Calculated properties

We ran TASK on interstitial oxygen close to the interface of m-ZrO2(001) with amorphous SiO2 (3.6 Å into the monoclinic ZrO2 from interface 1, bonded to 1 O + 3 Zr at charge +2, bonded to 3 Zr at charge -2) (remark: one site in one model; includes a wider rearrangement of the stack; the defect moves or rebonds away from this site; its depth differs with its charge; the same calculation in HSE06 missed its lab check) and found that its (0/-2) charge transition level above the VBM of monoclinic ZrO2 is 1.14 eV.